GGA-PBEsol predicts that a neutral Co self-interstitial in tetragonal Na$_{5}$Co$_{2}$S$_{4}$Br (space group I4mm) (36-atom cell, from the pure elements) (remark: doubtful) has a defect formation energy of 1.88 eV. r2SCANh gives indium vanadate-V a calculated widest gap near the Fermi level of 2.862 eV and a calculated gap between filled and empty levels of 2.862 eV. EAM (force field) predicts that the (110) surface of TaW2Mo (space group F-43m) (9.0 Å film) has a surface energy of 2.34 J/m². GGA-PBEsol predicts that rhombohedral Sr$_{2}$Ca$_{2}$Zn$_{3}$ (10-11) (space group R-3m) (8.9 Å film) has a work function of 2.84 eV.